Computed values

r2SCAN+rVV10 run on InAl4Bi2Sb3 (R3m) finished: G-modulus = 27 GPa, E = 70 GPa
DFT-r2SCAN run on KTl5O3 (#157) finished: theoretical density = 8.64 g cm⁻³, energy above the convex hull of competing phases = -4 meV per atom, cohesive energy (E_coh) = 3.02 eV/atom
DFT-r2SCAN run on Y5Ge13 (#67) finished: B0 = 76 GPa
DFT-r2SCAN run on MgCd2ZnAs4 (#4) finished: B0 = 60 GPa
Boltzmann equation in PET-OMat, on a structure that the potential relaxed and DFT didn't run on Ni4VPO8F2 (#14), temperature: 300 finished: MLIP-BTE fraction of phonon thermal conductivity arising from intermode tunneling at 300 K = 25.29 %, four-phonon scattering fraction for heat-carrying phonons at 300 K (BTE, MLIP) = 6.7 %, phonon mean free path at which the normalized cumulative κL reaches 0.5 (BTE with an MLFF, T = 300 K) = 21.5 nm, aa component of the lattice thermal conductivity tensor at 300 K (phonon Boltzmann equation, ML interatomic potential) = 2.20 W/m·K, b-axis lattice thermal conductivity at 300 K (machine-learned interatomic potential, phonon BTE) = 2.96 W/m·K, lattice thermal conductivity along the c axis at 300 K (BTE, MLIP) = 2.30 W/m·K
DFT-r2SCAN run on double perovskite Ba2ScSbO6 finished: theoretical density = 6.42 g cm⁻³, energy above the convex hull of competing phases = -126 meV per atom, cohesive energy (E_coh) = 5.72 eV/atom; vs measured: Ba2ScSbO6 (tetragonal): density = 6.54 g/cm³
DFT-r2SCAN run on Ti7NbN8 (#194) finished: magnetic moment = 0.0 Bohr magnetons per atom
DFT-r2SCAN run on Sr2NiO4 (#227) finished: theoretical density = 4.64 g cm⁻³, energy above the convex hull of competing phases = 452 meV per atom, cohesive energy (E_coh) = 4.59 eV/atom, D(EF) = 0.46 per eV per atom
HSE06+D3 run on trifluorosulfonium tetrafluoroborate (#198) finished: theoretical Eg^dir = 7.80 eV, theoretical density = 2.15 g cm⁻³, energy above the convex hull of competing phases = 11 meV per atom
DFT-HSE06 run on wurtzite beryllium telluride finished: average volume per atom = 22 Å³/atom
DFT-HSE06 run on Ra2HfTiO6 (#225) finished: average volume per atom = 14 Å³/atom
DFT-r2SCAN run on Pd3S8 (#148) finished: E_f = -0.2 eV/atom